Simulation summary

1. 1T-SnSe2 (P-3m1), sheet, 2 layers: PBE+D3 CBM depth below vacuum 5.40 eV; vs expt.: SnSe2 (P-3m1): electron affinity = 5.18 eV (n-type)
2. perovskite MnCaO3 (#62), (100) surface, thickness t = 5.4 Å: GGA-PBE (remark: not the ground state) CBM depth below vacuum 4.31 eV
3. rocksalt NaCl, (001) surface, thickness t = 8.4 Å: PBE0@PBE CBM depth below vacuum 1.01 eV; vs expt.: NaCl (rock salt, Fm-3m): electron affinity = 0.5 eV (single crystal, from lowering of Na work function at Na colloids in NaCl, photoconductivity versus photoemission threshold)
4. beta-Li3PO4, Mg substituting for Li (Mg_{Li}) (site 1 of 2), site fraction 1/12: r²SCAN total spin magnetic moment of the cell 1 μ_B, largest local spin magnetic moment μ_spin 0.098 μ_B
5. SnSiO4 (#65), Al substituting for Si (Al_{Si}), site fraction 1/4: SevenNet-0+D3(BJ) (machine-learned potential) substitution energy 0.30 eV
6. SnSi5C6 (#156): HSE theoretical widest DOS gap near the Fermi level E_F 1.541 eV, theoretical electronic gap between occupied and empty levels 1.541 eV
7. ZnMgGe2O6 (#146), N substituting for O (N_{O}) (3-fold site), site fraction 1/24: r²SCAN0 theoretical widest DOS gap near the Fermi level E_F 4.407 eV, theoretical electronic gap between occupied and empty levels 4.407 eV, total spin magnetic moment of the cell 1 μ_B, largest local spin magnetic moment μ_spin 0.637 μ_B
8. BaSe2 (#15), (010) surface, thickness t = 12.0 Å: HSE06@PBE CBM depth below vacuum 3.04 eV
9. ZrGeSi (#22): PET-OMat-S (machine-learned potential) formation energy from the elements -0.55 eV atom⁻¹
10. ilmenite NbNaO3, neutral Nb monovacancy (V_{Nb}), 40-atom simulation cell, with respect to the elemental phases: MACE-MPA-0 (machine-learned potential) E_form 14.04 eV
11. CrB4 (#71), (110) surface, thickness t = 9.7 Å: GGA-PBEsol (remark: doubtful) average nearest-neighbor distance 1.775 Å, extent of the slab's atomic coordinates along the surface normal 8.000 Å, shortest nearest-neighbor distance 1.641 Å
12. Ti4S4TeSe3 (P3m1): r²SCAN+D3(BJ)-ATM+SOC (remark: doubtful: it includes the strain energy of another functional's geometry) formation energy from the elements -1.38 eV atom⁻¹
13. GaNO4 (#82), (100) surface, thickness t = 6.8 Å: GGA-PBEsol theoretical band gap 2.46 eV
14. Ga2Al3As5 (Cm), (11-20) surface, 6.0 Å film: GGA-PBEsol VBM depth below vacuum 5.23 eV
15. HfZrN2 (P-6m2): GGA-PBE DOS near E_F (about ±0.2 eV) 0.259 states/eV per atom
16. 2H-ScCuO2, (11-20) surface, thickness t = 6.4 Å: SevenNet-l3i5+D3(BJ) (machine-learned potential) surface energy γ 1.25 J m⁻²